DFT results

crystal	space group	system	method	remark	result
Si-substituted wurtzite AlN (cation-site fraction 18.8%) with compensating cation vacancies (cation-site fraction 6.25%)	-	stress-free, one quasi-random Al36Si9N48 cell, uniform polarization reversal through the layered hexagonal structure	LDA	not checked against measurements	switching barrier 188.4 meV per formula unit; energy of the reversed state relative to the start, with the dopants left in place 12.1 meV per formula unit; spontaneous polarization (half the charge switched along c) 139.8 μC/cm²
a-HfO₂ on a-SiO₂	-	Si atom (bonded to 4 O at 1.57 to 1.65 Å; 3.3 Å from the defect's centre; 0.8 Å into the amorphous SiO2 from the interface) at interstitial H (charge -1; 0.5 Å into the amorphous SiO2 from the interface) in a stack	HSE06	one small model of the interface; includes a wider rearrangement of the stack	intrinsic-atomic-orbital (IAO) charge of Si (ground state) 1.77 e
CCHCHC(C)CHC* → CCHCHCCHC* + C* on Ru(0001)	-	-	harmonic transition-state theory on optB88-vdW//rev-vdW-DF2	the same calculation in rev-vdW-DF2 missed its lab check on barriers	log10 of the forward rate constant in s⁻¹ (200 °C) 4.0; log10 of the forward rate constant in s⁻¹ (300 °C) 5.6; log10 of the forward rate constant in s⁻¹ (400 °C) 6.8; log10 of the backward rate constant in s⁻¹ (300 °C, per site at unit coverages) 3.5
an isolated pair of neutral S and Hf atoms	-	lowest electronic state found, head-on collision, by centre-of-mass energy	scalar-relativistic Hartree-Fock	not checked against measurements; lacks spin-orbit coupling, which matters here	distance of closest approach (at 1 eV) 1.752 Å; distance of closest approach (at 3 eV) 1.690 Å; distance of closest approach (at 10 eV) 1.550 Å; distance of closest approach (at 30 eV) 1.341 Å; distance of closest approach (at 100 eV) 1.056 Å; distance of closest approach (at 300 eV) 0.813 Å
β-Si₃N₄ (0001) slab with 6.0 surface NH₂ and 6.0 surface NH per square nanometer	-	etch step (*N)2SiF2 + NH3(g) → (*N)SiF2(NH2) + *NH (NH3 breaking the Si-N back bond; once the site has reacted with 1 HF; the site also has a dative bond to *NH2), 1.50 nm² cell	transition-state theory on RPBE//r2SCAN+rVV10	r2SCAN+rVV10 missed its lab check on barriers	log10 of the rate of crossing the barrier in s⁻¹ (from the gas at 1 Torr, per free site, 25 °C) -27.3; log10 of the rate of crossing the barrier in s⁻¹ (from the gas at 1 Torr, per free site, 250 °C) -14.9; log10 of the rate of crossing the barrier in s⁻¹ (from the gas at 1 Torr, per free site, 600 °C) -8.2
GaSe monolayer, free-standing, with one top-side Se point vacancy and one Ti atom	-	where it lands from above, in a periodic sheet of 63 atoms	HSE06+rVV10 on r2SCAN+rVV10 geometries	-	highest filled level relative to the vacuum (on the atom's side) -5.21 eV; lowest empty level relative to the vacuum (on the atom's side) -3.79 eV
fcc Ir(111)/bcc W(110)/fcc Ir(111) trilayer with a spacer 2 atomic planes thick	-	listed from the bottom up, matched at 15:14:15 surface cells, strained by up to 1.8%, each crystal's close-packed rows turned from the last one's by 11° then 11°, the two leads twinned	r2SCAN	an idealized interface	interlayer spacing (between the lower Ir and the W) 2.28 Å; shortest Ir-W distance (between the lower Ir and the W) 2.49 Å
the gas-phase dissociation Ni(C2Me2)(CO)2 → Ni(CO)2 + MeC≡CMe	-	C2Me2: 2-butyne	ωB97M-V//ωB97X-D3(BJ)	not checked against measurements	bond dissociation energy at 0 K 1.49 eV
perovskite cell of 8 SrHfO₃ units with co-substitution of 1 Hf by Mg and 2 Sr by La	-	lowest arrangement found, stress-free, space group P1, pseudocubic axes a ≤ b ≤ c, single domain at 0 K and fixed strain	LDA	the same calculation in r2SCAN+rVV10 missed its lab check	mean static permittivity 26.9; static permittivity along a 27.5; static permittivity along b 26.4; static permittivity along c 26.6
amorphous In-Ga-Zn oxide (In:Ga:Zn = 3:1:1)	-	In atom (neighbours O at 2.14, 2.18, 2.24, 2.27 and 2.36 Å; H at 1.80 Å; nearest metal Ga at 3.04 Å; 1.8 Å from the defect) at an O vacancy holding one H (charge -1; as H on metal; the missing O was bonded to 3 In; nearest metals In at 1.8 Å, In at 1.9 Å, In at 2.1 Å, Ga at 3.5 Å and In at 3.7 Å)	HSE06 ΔSCF on r2SCAN geometries	not checked against measurements; a learned potential made the glass; it may ionize in a larger cell; metals trap two of the electrons, and in HSE06 such forms are almost never as stable as charge +1; without the cell's charged background, about 0.2 eV higher per unit of positive charge	core-level In 3d binding-energy shift (relative to its element's mean in the defect-free film) -0.05 eV
InGaZnO₄ (amorphous, low density, 5.53 g/cm³)	-	Ga atom (bonded to 4 O; 3.93 Å from the defect) at an O vacancy holding one H (charge +1; as H on metal; the missing O was bonded to 1 In and 2 Zn; nearest metals Zn at 1.5 Å, Zn at 1.6 Å, In at 2.5 Å, Ga at 2.9 Å and Zn at 3.4 Å)	r2SCAN	not checked against measurements; a learned potential made the glass; without the cell's charged background, about 0.2 eV higher per unit of positive charge; with the core hole its sign may differ	initial-state Ga 1s binding-energy shift (relative to its element's mean in the defect-free film) -0.46 eV; initial-state Ga 1s binding-energy shift (relative to the same atom without the defect) -0.31 eV
the reaction chd* → cyclo[CH2CHCHCHCHCH]* + H* on Mo(111)	-	chd: 1,3-cyclohexadiene	rev-vdW-DF2	-	C-H distance in the transition state (breaking bond) 1.59 Å; magnitude of the transition state's imaginary frequency (rigid slab) 843 cm-1; net Bader charge on the adsorbate in the transition state -1.06 e; zero-point correction to the forward barrier -0.14 eV
α-Al₂O₃	R3̄c	substitutional N on the O site complexed with substitutional N on the O site (N_O–N_O), in its lowest form at each charge	HSE06	the supercell may bias an open shell's anisotropy; not checked against measurements	slope of the formation energy with tensile biaxial strain in the (001) plane (charge +1, Fermi level at the valence band top) -88 meV/%; slope of the formation energy with tensile strain under uniaxial stress along [100] (charge +1, Fermi level at the valence band top, minimum over orientations) -49 meV/%; slope of the formation energy with tensile strain under uniaxial stress along [100] (charge +1, Fermi level at the valence band top, maximum over orientations) -8 meV/%
α-cristobalite SiO₂(101) surface with a single-silanol density of 4.9 nm⁻²	-	reaction O-MoCl4* + HCOOH → O-MoCl3(O2CH)* + HCl (co-reactant's ligand exchange; following O-H* + MoCl5 → O-MoCl4* + HCl; the grafted Mo is bonded to one O of the surface), 1.63 nm² cell	transition-state theory on HSE06-D3(BJ)//r2SCAN+rVV10 with a ωB97M-V cluster correction	r2SCAN+rVV10 missed its lab check on barriers; a lower path may exist	log10 of the rate of crossing the barrier in s⁻¹ (from the gas at 1 Torr, per free site, 100 °C) 1.2; log10 of the rate of crossing the barrier in s⁻¹ (from the gas at 1 Torr, per free site, 200 °C) 1.2; log10 of the rate of crossing the barrier in s⁻¹ (from the gas at 1 Torr, per free site, 300 °C) 1.2; log10 of the rate of crossing the barrier in s⁻¹ (from the gas at 1 Torr, per free site, 400 °C) 1.3; log10 of the rate constant of crossing the barrier in s⁻¹ (from the adsorbed state, 100 °C) 2.5; log10 of the rate constant of crossing the barrier in s⁻¹ (from the adsorbed state, 200 °C) 4.8
AlN(0001) with Al on-top site coverages θ(NH₂) = 0.75 and θ(NH₃) = 0.25	-	band of the rock of NH2 bonded to Al (the 3rd highest in wavenumber of 3 such; 2 modes per cell), 1.0 nm² cell	rev-vdW-DF2	not checked against measurements; the slab has an unscreened polarization field	infrared intensity (per cell, field normal to the surface) 2.8 km/mol
IrAl	Pm-3m	free-standing 0.64 nm thick (110) film, 3 atomic layers, with 7.9 Cl atoms/nm² adsorbed in an ordered layer on the top face, 300 K, current along [001]	PBEsol on rescaled r2SCAN geometries	not checked against measurements; the adsorbed atoms are so close that they probably repel and overlap	ballistic conductance per width (Fermi level shifted by -0.2 eV) 7.93 G₀/nm; ballistic conductance per width (Fermi level shifted by -0.1 eV) 7.84 G₀/nm; ballistic conductance per width (Fermi level shifted by +0.1 eV) 6.51 G₀/nm; ballistic conductance per width (Fermi level shifted by +0.2 eV) 6.24 G₀/nm